First-principles data

HSE06 hybrid DFT predicts that a substitutionally disordered alloy of LaxY1−xScO3 (x = 0.75) (Pnma, No. 62) has a calculated band gap with SOC of 5.91 eV and a calculated bowing parameter b of the energy gap of 0.27 eV.

HSE06 hybrid DFT predicts that a substitutionally disordered alloy of Cu2CdSiSe0.417S3.583 (Pmn2_1, No. 31) has a calculated band gap with SOC of 2.25 eV and a calculated bowing parameter b of the energy gap of 0.00 eV.

HSE06 hybrid DFT gives a substitutionally disordered alloy of CuAlxRh1−xO2 (x = 0.233) (R-3m, No. 166) a calculated band gap with SOC of 2.55 eV.

HSE06 hybrid DFT gives a substitutionally disordered alloy of TixZr1−xS3 (x = 0.633) (P2_1/m, No. 11) a calculated band gap with SOC of 1.39 eV, a calculated direct band gap of 1.41 eV and a calculated bowing parameter b of the energy gap of 0.15 eV.

HSE06 hybrid DFT gives a random alloy of Y0.25In0.75TaO4 (P2/c) a calculated band gap with SOC of 5.34 eV and a calculated direct band gap of 5.62 eV.

HSE06 hybrid DFT gives a substitutionally disordered alloy of Bi2S1.875Se1.125 (Pnma, No. 62) a calculated band gap with SOC of 1.34 eV, a calculated direct band gap of 1.86 eV and a calculated bowing parameter b of the energy gap of 0.21 eV.

HSE06 hybrid DFT predicts that a substitutionally disordered alloy of In0.75Ga6.25Te10 (R32, No. 155) has a calculated band gap with SOC of 1.52 eV, a calculated direct band gap of 1.62 eV and a calculated bowing parameter b of the energy gap of 0.11 eV.

HSE06 hybrid DFT gives a random alloy of In0.625Ga0.375Se (P-6m2) a calculated band gap with SOC of 1.33 eV and a calculated bowing parameter b of the energy gap of 0.23 eV.